Computed values

According to HISS, Cd4Hg2S3TeSe2 (Cm) ((001) biaxial strain, ε∥ = -3.6%, ε⊥ = 0) has a theoretical smallest direct gap of 1.082 eV, an energy relative to the unstrained cell of 30.65 meV/atom and a mean in-plane stress, positive in tension of -5.263 GPa. At the rVV10 level, PtClBr3 (Cc) shows a formation energy of -0.6 eV/atom.